First-principles data

Crystal & Space group & Theory & Remark & E − E(P63/m) [meV atom⁻¹] \\
\hline
willemite-II Si$_{3}$N$_{4}$ & I-43d, No. 220 & PW91 & doubtful: it includes the strain energy of another functional's geometry & 99.33 \\